Simulation summary

formula, system, theory, remark, result
SiH2(CH3)2 on the (110) surface of molybdenum, -, r2SCAN+rVV10//rev-vdW-DF2, "the same calculation in rev-vdW-DF2 missed its lab check; some starts fell apart, so it may be short-lived", "adsorption energy (negative if bound) -2.41 eV; formation energy (against CH4(g), SiH4(g) and H2(g)) -1.91 eV"
"OH adsorbed on hydroxylated anatase TiO2(001), with 4.7 terminal OH per nm²", "coverage 0.78 per nm², intact", ωB97M-V//r2SCAN+rVV10, not checked against measurements; the real surface's reconstruction is left out, adsorption energy (negative if bound) -0.56 eV